Computed values

Ti-substituted Pca2₁ Hf0.5Zr0.5O2, 12.5% of cation sites, (111) film at 0% biaxial strain, one quasi-random Hf14Zr14Ti4O64 cell, uniform polarization reversal through the tetragonal structure
functional: DFT-LDA
remark: not checked against measurements; the tetragonal structure is distorted
ferroelectric switching barrier: 57.4 meV per formula unit
energy of the switched state referenced to the as-built state, dopants staying on the same sites: 2.3 meV per formula unit
spontaneous polarization Ps (half the switched charge along c): 58.2 μC/cm²

product complex of the gas-phase abstraction Mo(PhMe)2 + OH → Mo(cyclo[C(CH2)CHCHCHCHCH])(PhMe) + H2O, doublet
functional: r²SCAN-D4//ωB97X-D3(BJ)
remark: not checked against measurements
enthalpy change from the free reactants at 298 K: -161.4 kJ/mol

F⁻(aq) with NH4⁺(aq) cleaving the Si-Si bond of SiF2-Si on an edge of a ten-atom silicon cluster capped with H modelling a (100) surface, 3 further explicit waters, etchant at 1 mol/L, its parts already together, associative path
functional: LC-ωPBE-D3(BJ)/SMD//B3LYP-D4
remark: this method missed its lab check; the change with temperature is unreliable
base-10 logarithm of the per-bond Eyring rate in s⁻¹ at 80 °C and a pre-associated etchant concentration of 1 mol L⁻¹: 1.6

the aqueous cleavage of the Si-N bond of Si(NHSiH3)(OH)2-NHSiH3 (a cluster model of silicon nitride) by OH⁻ with N(CH3)4⁺, 3 further explicit waters, etchant at 1 mol/L, its parts already together, associative path
functional: LC-ωPBE-D3(BJ)/SMD//B3LYP-D4
remark: this method missed its lab check
reactant-complex free energy at 25 °C, referenced to the free reactants: -17.6 kJ/mol
Gibbs free energy of the first transition state (Si-O bond formation) relative to the separated reactants at 25 °C: 40.4 kJ/mol
Gibbs energy change from the separated reactants to the first intermediate (adduct) at 25 °C: 12.1 kJ/mol
Gibbs free energy of the second transition state (H transfer) relative to the separated reactants at 25 °C: 40.6 kJ/mol
Gibbs energy ΔG of the 2nd intermediate (addition complex) relative to the infinitely separated reactants at 25 °C: 35.2 kJ/mol
product-complex free energy at 25 °C, referenced to the free reactants: -32.8 kJ/mol

amorphous In-Ga mixed oxide with a molar In-to-Ga ratio of 1:2, O atom (bonded to 2 In and 2 Ga; 3.08 Å from the defect) at an O vacancy (charge 0; the missing O was bonded to 1 In and 2 Ga; nearest metals In at 1.7 Å, Ga at 1.8 Å, Ga at 2.8 Å, Ga at 3.1 Å and In at 3.3 Å)
functional: r²SCAN
remark: such values missed their lab check; a learned potential made the glass; includes a lasting rearrangement of the glass
oxygen-17 quadrupolar coupling C_Q: 5.16 MHz
quadrupolar asymmetry parameter ηQ: 0.31

Mg-decorated coherent Rh(111)/Ru(0001) interface, one solute atom per 0.75 nm², matched at 1:1 surface cells, rotated by 0°, Ru strained by -0.6% and -0.6%
functional: GGA-PBEsol
remark: not checked against measurements; an idealized interface, with no sites tried inside the Ru
min E_seg vs. substitutional solute in bulk Rh (E_seg < 0: segregation favored): -0.01 eV

zincblende cadmium telluride (F-43m), point defect F_Te, charge -1, C2v symmetry, local vibrational mode: the highest of 2, an asymmetric Cd-F-Cd stretch
functional: r²SCAN
fraction of the mode's kinetic energy localized on the defect's F atom: 0.93
kinetic energy fraction of the mode localized on the larger contributor of the 2 Cd neighbors at 2.21 Å from the defect F: 0.03
lesser of the fractional contributions to the mode kinetic energy from the 2 Cd neighbours 2.21 Å away from the F of the defect: 0.03
angle of the mode eigenvector to a ⟨110⟩ axis at the defect's fluorine atom: 0 °

monoclinic HfO2 (P21/c), Ba on Hf's site next to a vacancy of O, charge -1, spin 1/2, on the O site with 3 Hf at a mean 2.08 Å, about C1 symmetry, nucleus: O with 4 Hf at 2.14 to 2.29 Å, 2.14 Å from the atom with the most spin
functional: PBEsol on HSE06 geometries
isotropic ¹⁷O HFCC: -25.3 MHz
anisotropic ¹⁷O hyperfine coupling constant b (A∥ = a + 2b): -2.16 MHz
e²qQ/h for ¹⁷O: -0.90 MHz
spin density integrated over the atom's Voronoi cell: 0.020 electrons

H-passivated diamond(111), one H on each top C atom, etch step (*C)3CH + HF(g) → (*C)2CHF + *CH (HF breaking the C-C back bond), 0.88 nm² cell
functional: r²SCAN+rVV10
C-F distance at the transition state (a bond that the reaction forms): 1.82 Å
C-H distance at the transition state (a bond that the reaction forms): 1.06 Å
scissile F–H bond length in the transition structure: 1.86 angstrom
scissile C–C bond length in the transition-state geometry: 2.39 angstrom
ν_imag(TS) (lower bound): 415 cm-1

amorphous In-Zn mixed oxide with a molar In-to-Zn ratio of 1:1, In atom (with a share of the trapped electrons; neighbours O at 2.10, 2.16, 2.24 and 2.61 Å; H at 2.42 Å; nearest metal Zn at 2.63 Å; 1.6 Å from the defect) at an O vacancy with one H 2.0 Å away (charge -1; as H on metal; the missing O was bonded to 1 In and 3 Zn; the metals nearest to the vacant site are In at 1.6 Å, Zn at 1.9 Å, Zn at 2.1 Å, Zn at 2.6 Å and Zn at 3.3 Å)
functional: HSE06 ΔSCF on r²SCAN geometries
remark: not checked against measurements; a learned potential made the glass; it may ionize in a larger cell; metals trap two of the electrons, and in HSE06 such forms are almost never as stable as charge +1; without the cell's charged background, about 0.2 eV higher per unit of positive charge
In 3d binding energy relative to the average for indium in the defect-free film: -0.67 eV

cubic yttria (Ia-3), N_O-Si_Y associate, charge +1, C1 symmetry, local vibrational mode: the 4th highest of 5
functional: r²SCAN
fraction of the mode's kinetic energy localized on the defect's N atom: 0.38
kinetic energy distribution (KED) fraction for the most strongly contributing of 3 O atoms located 1.69 Å from the defect Si: 0.34
fraction of the mode's kinetic energy localized on the defect's Si atom: 0.11
mode kinetic energy fraction on O at 1.69 Å from the defect Si atom (2nd highest value among 3 such neighbors): 0.08
mode kinetic energy fraction on O at 1.69 Å from the defect Si atom (3rd highest value among 3 such neighbors): 0.04
angle of the mode eigenvector to a ⟨111⟩ axis at the defect's nitrogen atom: 3 °

amorphous Ga-Zn oxide (Ga:Zn = 1:5), O atom (bonded to 1 Ga and 3 Zn at 1.88 to 2.01 Å), defect-free, quenched sample 3
functional: r²SCAN with semicore states
remark: such values missed their lab check; a learned potential made the glass
oxygen-17 quadrupolar coupling C_Q: 1.49 MHz

gas-phase protolysis WH2Cp2 + (CH3)2NNH2 → WH(CH3N(CH3)NH)Cp2 + H2
functional: PW6B95-D3(BJ)//ωB97X-D3(BJ)
remark: the same calculation in ωB97M-V missed its lab check on activation energies
activation enthalpy ΔH‡ at 298 K for the singlet pathway from isolated reactants: 257.3 kJ/mol

Al2O3/Al0.25Ga0.75N(0001) interface, Al atom (bonded to 1 H at 1.60 Å and 3 O at 1.72 to 1.80 Å; bonded to the added H; 4.3 Å into the amorphous Al2O3 from the interface at the Ga face (0001) of Al0.25Ga0.75N) at interstitial H (charge -1; 3.4 Å into the amorphous Al2O3 from the interface at the Ga face (0001) of Al0.25Ga0.75N) in a stack
functional: HSE06 ΔSCF
remark: atoms' shifts narrowly missed their lab check; one small model of the interface; the glass has partly ordered; the frozen core made Al's shifts 12% off in test molecules; includes this model's interface dipole
Al 2p core-level shift relative to the mean binding energy inside defect-free Al0.25Ga0.75N: 1.01 eV

pristine Mo(110), band of the rock of CH3 bonded to O (2 modes per cell) at the reacting site before the step OMe* → O* + CH3* (earlier: OMe is adsorbed alone), 1.1 nm² cell
functional: rev-vdW-DF2
remark: such values missed their lab check in r2SCAN+rVV10
harmonic freq. (intensity-weighted avg.): 1126 cm-1

a-SiO2 with 4.1 F atoms/nm², etch step (*O)SiF3 + CH3F(g) → *OCH3 + SiF4(g) (CH3F breaking the last Si-O back bond; once the site has reacted with 2 HF), at the Si that starts bonded to F at 1.56, F at 1.57, F at 1.57 and O at 1.60 Å, whose 1.60 Å bond breaks, 1.45 nm² cell
functional: transition-state theory on HSE06-D3(BJ)//r²SCAN+rVV10 with a CCSD(T) cluster correction
remark: r2SCAN+rVV10 missed its lab check on barriers; one patch of a glass that a learned potential made; one site of one small amorphous model; the surface is metastable, as it has a lower form
log10 of the reaction rate per free site in s⁻¹ from the gas phase at 1 Torr and 25 °C: -46.1
log10 of the reaction rate per free site in s⁻¹ from the gas phase at 1 Torr and 250 °C: -26.0
log10 of the reaction rate per free site in s⁻¹ from the gas phase at 1 Torr and 600 °C: -15.0
log10 of the rate constant in s⁻¹ for reaction from the adsorbed state at 25 °C: -41.4
log10 of the rate constant in s⁻¹ for reaction from the adsorbed state at 250 °C: -19.3
log10 of the rate constant in s⁻¹ for reaction from the adsorbed state at 600 °C: -7.5

interstitial O2 molecule in amorphous In-Ga-Zn oxide (In:Ga:Zn = 1:1:2), at a site beside a void where it rests at charge 0 as a triplet O2 molecule, with O bonded to Zn at 2.38 Å, Zn at 2.41 Å, and O bonded to no metal
functional: DD-PBE0
remark: a learned potential made the glass; not checked against measurements, and a related check on crystals missed; one site in one model
effective two-electron correlation energy (U_eff): -0.11 eV

amorphous In-Zn mixed oxide with a molar In-to-Zn ratio of 1:5, O atom (neighbours Zn at 2.02 Å (which has 4 O), Zn at 2.03 Å (4 O), Zn at 2.11 Å (4 O), In at 2.23 Å (5 O)), defect-free, quenched sample 3, 1 eV broadening, energy scale calibrated to ZnO's measured peak
functional: r²SCAN with a full core hole
remark: such values missed their lab check; a learned potential made the glass
oxygen K-edge XAS onset (0.25 Mb cross-section threshold): 531.57 eV
centroid energy of the O K-edge absorption spectrum between 528 and 548 eV: 538.29 eV
1st peak energy in O K-XANES (of 3 peaks): 534.2 eV
O K-edge absorption peak energy (2nd of 3 peaks): 538.2 eV
O K-edge XANES peak position (peak 3 of 3): 546.7 eV

θ-aluminum oxide, V_Al-H_i associate, charge +1, spin 3/2, on the Al site with 4 O at a mean 1.77 Å, about Cs symmetry, nucleus: Al with 6 O at 1.84 to 1.96 Å, part of the defect, 3.49 Å from the atom with the most spin
functional: PBEsol on HSE06 geometries
remark: the isotropic part lacks core polarization
²⁷Al Fermi contact coupling A_iso: -13.6 MHz
²⁷Al anisotropic hyperfine constant b (A∥ = a + 2b): 0.19 MHz

oxidation of the Si–Ge bond in the SiGe cluster model Si(OH)3-Ge(GeH3)3 by HO2⁻ in water, 3 further explicit waters, etchant at 1 mol/L, multistep oxidation
functional: ωB97M-V/C-PCM//B3LYP-D4
remark: this method missed its lab check; a structure keeps a stray imaginary mode
reactant-complex free energy at 25 °C, referenced to the free reactants: -23.8 kJ/mol

HZO (HfZrO4) (Pc), Ga_Hf-W_Hf associate, polar orthorhombic phase, Hf and Zr in alternate (001) planes, charge -1, spin 1, about C1 symmetry, nucleus: Zr with 7 O at 2.08 to 2.29 Å, 3.38 Å from the atom with the most spin
functional: HSE
remark: not checked against measurements
e²qQ/h (⁹¹Zr): 26.9 MHz
electric field gradient asymmetry parameter: 0.43

niobium trialuminide (NbAl3) (I4/mmm), D022 structure, under a constant hydrostatic pressure of 4 GPa, in tension along [001], other stresses relaxed, stress and strain counted from the hydrostatic state
functional: RPBE
tensile Cauchy stress σ at a strain of 15%: 28.0 GPa

rock-salt GaN co-doped with 8.33 at.% Be and 8.33 at.% Zr (cation basis), stress-free, one quasi-random Ga40Be4Zr4N48 cell
functional: r²SCAN+rVV10
remark: this method missed its lab check
relative energy with respect to the wurtzite phase: 703.2 meV per formula unit

CHOH on the (111) surface of iridium precovered with 2.9 PF3 species per nm², 1.03 nm² cell
functional: rev-vdW-DF2
total net Bader charge summed over the adsorbate atoms: 0.14 e
ΔΦ (after minus before adsorption): -0.20 eV
maximum harmonic vibrational wavenumber of the adsorbate: 3278 cm-1